Calculated properties

Crystal; Space group; Case; Theory; Relative change in volume ΔV/V0 [%]
tetragonal CdSnO2; P4mm; pressurized to 1.5 GPa; r2SCAN+rVV10; -3.682
In8PAs7; I-42m; at 2 GPa; DFT-PBEsol; -3.192
tetragonal CdPbSe2; P4mm; pressurized to 4 GPa; r2SCAN+rVV10; -11.04
hexagonal Ti2Sn; P63/mmc; pressurized to 5 GPa; DFT-PBEsol; -3.571
tetragonal YNbO4; P-4m2; pressurized to 5 GPa; DFT-r2SCAN; -2.599
La2CoNi; R3m; at 2 GPa; DFT-PBE; -5.371
trigonal S; P3221; pressurized to 1.5 GPa; PBE+D3(BJ); -10.33
trigonal YNdO3; P3m1; pressurized to 8 GPa; DFT-PBE; -5.593
h-BN; P63/mmc; at 6 GPa; rev-vdW-DF2; -10.20
trigonal PbCdS2; P3m1; pressurized to 1.5 GPa; DFT-PBE; -3.578
hexagonal MoReSe4; P-6m2; pressurized to 4.5 GPa; rev-vdW-DF2; -7.644
tetragonal CaCu2O2; I41/amd; pressurized to 15 GPa; DFT-PBE; -14.17
rhombohedral AgCuCl2; R-3m; pressurized to 4 GPa; DFT-PBEsol; -5.447
rhombohedral LiBS2; R3m; pressurized to 6 GPa; DFT-PBE; -8.113
Li2AgGe; R-3m; at 3 GPa; DFT-PBE; -5.053
rhombohedral IrCo3GeSi3; R3; pressurized to 7.5 GPa; DFT-PBE; -3.221
hexagonal CdS; P63mc; pressurized to 0.5 GPa; DFT-PBE; -0.933
tetragonal CdSnS2; P4mm; pressurized to 2 GPa; rev-vdW-DF2; -8.092
rhombohedral MgZnSnGeO6; R3; pressurized to 2 GPa; DFT-PBEsol; -1.231
alpha-MoSi2; I4/mmm; pressurized to 6 GPa; DFT-PBEsol; -2.572
V2O5; I4/mmm; at 10 GPa; DFT-r2SCAN; -6.398
Si2CGe; P-6m2; at 1 GPa; rVV10; -5.394
trigonal MgGe2PbO5; P3m1; pressurized to 2 GPa; rVV10; -4.917
tetragonal BaTi3O6; P4/mmm; pressurized to 6 GPa; DFT-PBE; -3.263
trigonal TaNbSeSTe2; P3m1; pressurized to 2 GPa; r2SCAN+D3(BJ); -4.272
Y2Al5BN8; P3m1; at 3 GPa; DFT-PBE; -1.818
rhombohedral ordered Hf0.6Zr0.4N; R-3m; pressurized to 8 GPa; DFT-r2SCAN; -2.708
tetragonal Ti2Ag; I4/mmm; pressurized to 1.5 GPa; DFT-PBEsol; -1.175
CaB2SnO6; R-3; at 8 GPa; DFT-PBE; -6.146
rhombohedral Ag2SeP; R-3m; pressurized to 7.5 GPa; DFT-PBEsol; -6.219
Co2HfSi2; I4/mmm; at 16 GPa; DFT-PBE; -6.889
hcp Ru; -; pressurized to 16 GPa; DFT-PBEsol; -4.058